At the DFT-LDA level, ZnHfMg (P4/nmm, No. 129) (remark: doubtful: it includes the strain energy of another functional's geometry) shows a formation energy from the elements of -0.09 eV per atom.
At the PET-OMAD-S+D3(BJ) (machine-learned potential) level, Mo2Se3Te (P-6m2, No. 187) shows a formation energy from the elements of -0.57 eV per atom.
At the PET-OMAD-S+D3(BJ) (machine-learned potential) level, GaCu2BS4 (I-4, No. 82) shows a formation energy from the elements of -0.58 eV per atom.
According to r2SCAN meta-GGA, RhCoIr2Ba2B4 (C222, No. 21) has a formation energy from the elements of -0.51 eV per atom.
According to HSE06 hybrid DFT, Mg3Y6CuNi2 (Cmmm) has a formation energy from the elements of -0.23 eV per atom.
According to RPA@r2SCAN, NiBaAs (P-6m2, No. 187) has a formation energy from the elements of -0.81 eV per atom.
According to PET-OMat-S (machine-learned potential), In5Sb3Se3 (Pmm2, No. 25) has a formation energy from the elements of -0.27 eV per atom.
At the BEEF-vdW level, Y4SbP2Se (P2/m, No. 10) shows a formation energy from the elements of -1.59 eV per atom.
At the MS-B86bl level, In4GaPSb4 (R3m) (remark: doubtful: it includes the strain energy of another functional's geometry) shows a formation energy from the elements of -0.06 eV per atom.
At the r2SCAN meta-GGA level, GaZnBaSi2 (I-4m2, No. 119) shows a formation energy from the elements of -0.32 eV per atom.
At the r2SCAN-L level, LaScNi2Al4 (Amm2) (remark: doubtful: it includes the strain energy of another functional's geometry) shows a formation energy from the elements of -0.58 eV per atom.
At the PET-OMat-S (machine-learned potential) level, Ni2RhLa2 (Immm, No. 71) shows a formation energy from the elements of -0.46 eV per atom.
At the LAK level, Pb4GeS3Se2 (I4mm, No. 107) (remark: doubtful: it includes the strain energy of another functional's geometry) shows a formation energy from the elements of -0.58 eV per atom.
At the DFT (PBEsol) level, GaV2C (R3m, No. 160) shows a formation energy from the elements of -0.59 eV per atom.
At the DFT (PBEsol) level, Nb3WC3 (R3m, No. 160) shows a formation energy from the elements of -0.47 eV per atom.
At the r2SCAN+SOC level, Cd4SSe2Te (R3m) (remark: doubtful: it includes the strain energy of another functional's geometry) shows a formation energy from the elements of -0.59 eV per atom.
At the DFT-LDA level, AlIn3Sb4 (R3m, No. 160) (remark: doubtful: it includes the strain energy of another functional's geometry) shows a formation energy from the elements of -0.08 eV per atom.
According to HSE06 hybrid DFT, CuAlSeTe (I212121) has a formation energy from the elements of -0.64 eV per atom.
At the r2SCAN meta-GGA level, Be2CdZn2Te5 (R3m) shows a formation energy from the elements of -0.47 eV per atom.
At the DFT (PBEsol) level, Ni2ZnGe (Fm-3m) shows a formation energy from the elements of -0.28 eV per atom.
At the N12 level, HfPdCuGe2 (I-4m2) shows a formation energy from the elements of -0.51 eV per atom.
At the DFT (PBEsol) level, B2AsSb (R3m, No. 160) shows a formation energy from the elements of 0.24 eV per atom.
According to GAM, Sc3HgGa2 (P4/mmm) has a formation energy from the elements of -0.44 eV per atom.
According to r2SCAN+rVV10, Ga2Fe (Fddd, No. 70) has a formation energy from the elements of 0.06 eV per atom.
At the PET-MAD-S 1.6 (machine-learned potential) level, Ti4RuPd (P4/mmm) shows a formation energy from the elements of -0.53 eV per atom.
At the r2SCAN+rVV10 level, Ca2Pd2In (Immm) (remark: doubtful: it includes the strain energy of another functional's geometry) shows a formation energy from the elements of -0.74 eV per atom.
According to DFT-LDA, CdPt2Ba (R-3m, No. 166) has a formation energy from the elements of -0.52 eV per atom.
At the DFT (PBEsol) level, BiInVF6 (P3, No. 143) shows a formation energy from the elements of -2.17 eV per atom.
According to HSE06 hybrid DFT, CuAuSn (F-43m) has a formation energy from the elements of -0.03 eV per atom.
According to DFT-LDA, Rb2GeF4Br2 (I4/mmm, No. 139) has a formation energy from the elements of -2.43 eV per atom.
According to TM, Ti3WC4 (Amm2, No. 38) has a formation energy from the elements of -0.06 eV per atom.
According to WC, SrAlPt2Ga4 (Amm2) (remark: doubtful: it includes the strain energy of another functional's geometry) has a formation energy from the elements of -0.54 eV per atom.